RPBE ΔSCF on r²SCAN+rVV10 geometries predicts that a surface Co atom (bonded to 9 Co, and to C of the adsorbate; 0.1 Å above the adsorbate-free surface's top heavy atom; one of 3 alike) beside the adsorbed product of the step NMe2* → NMe* + CH3* (earlier: NMe2 is adsorbed alone) on pristine cobalt (0001) substrate (at a coverage of 1.19/nm²) (remark: its lab check passed, but had no case like this; the product may have lower forms; about the mean of a spin-split line) has a Co 2p3/2 binding energy shift relative to the substrate peak of -0.13 eV.